DFT results

r²SCAN run on Mn5FeSn2 [Amm2], 15 GPa finished: maximum spin magnetic moment on a single atom = 2.014 μ_B
LDA run on LiCrS2 [C2/m], +1.6% biaxial strain in the (001) plane finished: maximum spin magnetic moment on a single atom = 2.586 μ_B [experiment: unstrained LiCrS2 (phase not stated): ordered moment = 2.26 μB (for Cr, 4.2 K)]
HSE06 run on Ba2TiRuO6 [Amm2] (remark: doubtful) finished: maximum spin magnetic moment on a single atom = 1.421 μ_B
HSEsol run on Cs3Ti2CrF12 [Amm2] finished: maximum spin magnetic moment on a single atom = 2.508 μ_B
LDA run on NiAs-type MnSe, +2% (0001) biaxial strain finished: maximum spin magnetic moment on a single atom = 3.954 μ_B, strain-induced change in total energy = 5.140 meV/atom, average in-plane stress (tensile positive) = 2.249 GPa
r²SCAN run on Na2CrOF4 [Cmcm] finished: maximum spin magnetic moment on a single atom = 2.270 μ_B
r²SCAN run on Mg2MnMoO6 [P21/c] finished: maximum spin magnetic moment on a single atom = 4.410 μ_B
HSEsol run on CoCl2 [P-3m1] finished: maximum spin magnetic moment on a single atom = 2.657 μ_B [experiment: CoCl2 (rhombohedral, R-3m): ordered moment = 3 μB (for Co, neutron diffraction)]